With DFT (PBEsol), we obtain for silver as a solute on the (111) face of Co (space group Fm$\bar{3}$m) (unreconstructed, with the B step (close-packed, with a triangular microfacet), on the vicinal (332) surface with terraces 11.3 Å wide, one Ag per 7.3 Å of step, with Ag in place of a top-layer Co atom in the terrace's middle) a local magnetic moment on Ag of 0.0 μB.